{"formula": "Sn₂SiTe₆", "sg": "C2/c", "case": "temperature: 600, bands: hse06, carriers: holes, doping: 19", "xc": "strained cells' levels (r²SCAN, without spin-orbit coupling)", "hole deformation potential [eV]": 2.3}
{"formula": "Ti₄Co₂₅", "sg": "I4̄3m", "xc": "Meep, on r²SCAN", "contrast for dense lines and spaces on the mask [%]": 92.9, "mask ΔBF between two pitches [nm]": 13.5}
{"formula": "Nb₂Te₂Se", "sg": "C2/m", "xc": "r²SCAN+rVV10", "density [g/cm3]": 7.50, "E_hull (compound itself excluded from the hull) [meV atom⁻¹]": 15, "cohesive energy [eV/atom]": 4.96, "total DOS at the Fermi energy [per eV per atom]": 0.31}
{"formula": "AgGaSnSe₄", "sg": "I4̄", "xc": "r2SCAN", "volume per atom [Å³/atom]": 27}